First-principles data

SrC₂-I by AM05 => unit cell dimension a 4.078 Å, cell parameter along the c axis 6.768 Å [experiment: a = 4.11, c = 6.68 Å (tetragonal)]